Computed values

formula  space group  case  functional  remark  result
Si3C(001) surface  Cmcm, no. 63  10.0 Å thick  rev-vdW-DF2  -  density of states within about 0.2 eV of the Fermi level 0.267 states/eV per atom
CaYPt2  Fm-3m, no. 225  point defect Ir(Pt), substituted fraction x = 1/16  r2SCAN+SOC  -  substitution energy 1.16 eV
MnRh2Ga(110) surface  Fm-3m, no. 225  6.3 Å thick  r2SCAN  doubtful  spin polarisation near the Fermi level 46.02 %
SrCa3Pd4Cu2Ge6  Cm  -  rev-vdW-DF2  doubtful: it includes the strain energy of another functional's geometry  energy of mixing from Ca2Pd2CuGe3 and Sr2Pd2CuGe3 in the Amm2 structure 2.503 meV/atom